Calculated properties

DFT (r2SCAN) predicts that PdPtAuSn (space group I-4m2) has a plasma frequency of 6.50 eV, a rms Fermi velocity of 7.06 ×10⁵ m/s, a resistivity times mean free path of 10.0 ×10⁻¹⁶ Ω m², a lowest plasma frequency of 5.82 eV, a highest plasma frequency of 7.67 eV and a resistivity times mean free path along best axis of 8.01 ×10⁻¹⁶ Ω m².
DFT (r2SCAN) gives Cd2Sn2Sb3P (space group C2, No. 5) a r2SCAN gap without the coupling of 0.09 eV.
DFT (r2SCAN) gives La3Pt2 (space group R-3, No. 148) a shear modulus of 12.4 GPa, a Young's modulus of 34.9 GPa, a Poisson ratio of 0.41, a density of 9.59 g/cm³, a hydrostatic bulk modulus of 63.7 GPa and a universal anisotropy index of 0.24.
DFT (r2SCAN) predicts that Zr2W2C3 (space group C2/m) has a shear modulus of 129 GPa, a Young's modulus of 328 GPa, a Poisson ratio of 0.27, a density of 10.6 g/cm³, a hydrostatic bulk modulus of 229 GPa and a universal anisotropy index of 0.73.
r2SCAN+SOC predicts that AgP4N7 (space group Pmn2_1, No. 31) has a valence spin splitting of 0.00 meV and a conduction spin splitting of 0.00 meV.
DFT (r2SCAN) gives La6Rh2Sn (space group C2/m, No. 12) a computed band gap of 0.00 eV.
DFT (r2SCAN) predicts that TaW (space group C2/m, No. 12) has a plasma frequency of 6.84 eV, a rms Fermi velocity of 6.90 ×10⁵ m/s, a resistivity times mean free path of 7.78 ×10⁻¹⁶ Ω m², a lowest plasma frequency of 6.12 eV, a highest plasma frequency of 7.35 eV and a resistivity times mean free path along best axis of 6.59 ×10⁻¹⁶ Ω m².
DFT (r2SCAN) predicts that LaAu2InGa (space group P4/nmm, No. 129) has a wavelength (dip in reflectance) of 440 nm and a reflectance (dip in reflectance) of 42 %.
DFT (r2SCAN) predicts that LaIrGa2Al4 (space group P4/mmm) has a mean Bader charge (La) of 1.42 e, a mean Bader charge (Ir) of -4.69 e, a mean Bader charge (Ga) of -1.73 e and a mean Bader charge (Al) of 1.68 e.
DFT (r2SCAN) gives Cr5Fe (space group Cmmm, No. 65) a unscreened plasma energy of free electrons of 2.36 eV, a least unscreened plasma energy over polarisations of 2.18 eV, a lowest plasmon of 15.96 eV, a sunlight absorbed by an opaque piece of 45 %, a daylight through a 10 nm film of 13 % and a width of hyperbolic range of 0.00 eV.
DFT (r2SCAN) gives K3Tl3CdF8 (space group R-3m, No. 166) a volume of 20.8 Å³/atom.
DFT (r2SCAN) gives IrPdGe2 (space group P2_1/m, No. 11) a computed band gap with spin-orbit coupling of 0.00 eV.
r2SCAN+rVV10 predicts that AlGeS (space group R-3m) has an elastic constant (C11) of 126 GPa, an elastic constant (C12) of 36.7 GPa, an elastic constant (C13) of 15.7 GPa, an elastic constant (C33) of 44.1 GPa, an elastic constant (C44) of 14.6 GPa and an elastic constant (C14) of -2.0 GPa.
DFT (r2SCAN) gives YTa3O9 (space group P1) a hole mass (at 16° from c) of 5.8 m_e, a hole mass (at 10° from b) of 7.4 m_e and a hole mass (at 9° from the normal to the bc plane) of 12 m_e.
DFT (r2SCAN) gives Heusler Ni2VGa an electrons per atom (filled shells, Ga 4p) of 2.8 and a band centre from the Fermi level (filled shells, Ga 4p) of -4.02 eV.
DFT (r2SCAN) predicts that CaScAu4Al2 (space group R-3m, No. 166) has a resistivity times mean free path along worst axis of 17.3 ×10⁻¹⁶ Ω m².